DFT results

[revPBE] FeCoNi, (001) film, about 12 Å thick (on the ordered crystal's own axes), with Pd for the outermost Fe: density of states within about 0.2 eV of the Fermi level = 1.028 states/eV per atom, spin polarisation near the Fermi level = -70.13 %, largest spin moment on one atom = 2.746 μB